Computed values

1. Sr2ZnZrS5 [Cmc21]: r2SCAN meta-GGA gap slope with pressure -48.1 meV/GPa, computed gap slope with log volume 2.47 eV, computed least direct gap slope with log volume 2.25 eV, hydrostatic bulk modulus 51.4 GPa
2. Cs5BiO [#71]: r2SCAN+rVV10 gap slope with pressure 294 meV/GPa, computed gap slope with log volume -3.10 eV, computed least direct gap slope with log volume -2.49 eV, hydrostatic bulk modulus 10.6 GPa
3. Sr2TeF2 [#139]: r2SCAN meta-GGA gap slope with pressure 20.3 meV/GPa, computed gap slope with log volume -1.02 eV, computed least direct gap slope with log volume -0.75 eV, hydrostatic bulk modulus 50.5 GPa
4. K5V3O10 [#92]: r2SCAN meta-GGA gap slope with pressure 3.0 meV/GPa, computed gap slope with log volume -0.10 eV, computed least direct gap slope with log volume -0.10 eV, hydrostatic bulk modulus 32.8 GPa
5. KMnCl3 [#62]: r2SCAN+U gap slope with pressure -81.7 meV/GPa, computed gap slope with log volume 1.99 eV, computed least direct gap slope with log volume 1.68 eV, log moment slope with log volume 0.01, hydrostatic bulk modulus 24.3 GPa
6. CdS [#186]: r2SCAN+rVV10 gap slope with pressure 36.7 meV/GPa, computed gap slope with log volume -2.31 eV, computed least direct gap slope with log volume -2.31 eV, hydrostatic bulk modulus 63.1 GPa [measured: CdS (wurtzite, P63mc): pressure slope of the gap = 45 meV/GPa (direct gap), bulk modulus = 62 GPa (298 K)]
7. Cs3SiF7 [#127]: r2SCAN meta-GGA gap slope with pressure 176 meV/GPa, computed gap slope with log volume -4.74 eV, computed least direct gap slope with log volume -4.74 eV, hydrostatic bulk modulus 26.9 GPa
8. Rb2K3IrO6 [#12]: r2SCAN meta-GGA gap slope with pressure -5.9 meV/GPa, computed gap slope with log volume 0.21 eV, computed least direct gap slope with log volume 0.17 eV, log moment slope with log volume 0.08, hydrostatic bulk modulus 35.6 GPa
9. SrVSbO6 [#163]: r2SCAN meta-GGA gap slope with pressure 8.6 meV/GPa, computed gap slope with log volume -0.79 eV, computed least direct gap slope with log volume -0.94 eV, hydrostatic bulk modulus 92.9 GPa
10. Li2C2N8·2H2O [#2]: r2SCAN+rVV10 gap slope with pressure -16.0 meV/GPa, computed gap slope with log volume 0.42 eV, computed least direct gap slope with log volume -0.59 eV, hydrostatic bulk modulus 26.5 GPa
11. CaCu2O4 [#57]: r2SCAN meta-GGA gap slope with pressure -6.0 meV/GPa, computed gap slope with log volume 0.44 eV, computed least direct gap slope with log volume -0.10 eV, hydrostatic bulk modulus 74.3 GPa
12. La3ONS2 [C2/m]: r2SCAN meta-GGA gap slope with pressure -52.0 meV/GPa, computed gap slope with log volume 3.25 eV, computed least direct gap slope with log volume 3.25 eV, hydrostatic bulk modulus 62.4 GPa
13. CdZn4Se5 [#119]: r2SCAN meta-GGA gap slope with pressure 57.8 meV/GPa, computed gap slope with log volume -3.60 eV, computed least direct gap slope with log volume -3.60 eV, hydrostatic bulk modulus 62.2 GPa
14. Sr10N5BrCl4 [#166]: r2SCAN meta-GGA gap slope with pressure -42.4 meV/GPa, computed gap slope with log volume 2.23 eV, hydrostatic bulk modulus 52.5 GPa
15. YAgMo2O8 [#2]: r2SCAN meta-GGA gap slope with pressure -126 meV/GPa, computed gap slope with log volume 7.27 eV, computed least direct gap slope with log volume 6.75 eV, hydrostatic bulk modulus 57.5 GPa
16. MgCdO2 [Pmmn]: r2SCAN meta-GGA gap slope with pressure 24.1 meV/GPa, computed gap slope with log volume -3.72 eV, computed least direct gap slope with log volume -4.74 eV, hydrostatic bulk modulus 154 GPa